Task: estimate the DFT (r2SCAN) result for cubic Hf1 Ir2 Mg1 (Fm-3m).
Answer: B0 203 GPa

Q: What does DFT (r2SCAN) give for orthorhombic Er2 O4 Sr1 (Pnma)?
A: The B0 is 131 GPa.

Task: estimate the r2SCAN+rVV10 result for orthorhombic La2Ti2O7 (Cmc2_1).
Answer: B0 150 GPa

Task: estimate the DFT (r2SCAN) result for monoclinic O16 P5 Ti2 (P2/c).
Answer: B0 37 GPa